Computed values

Formula, Space group, System, Method, Result
Ga6S2SeY6, C2/m, -, PET-MAD-S 1.6 (machine-learned potential), enthalpy of formation -1.39 eV atom⁻¹
C3Hf5N3Ti, P3m1, "neutral V(N) center (site 3 of 3), pure-element reservoirs, 36-atom supercell", PBEsol, energy of formation 3.29 eV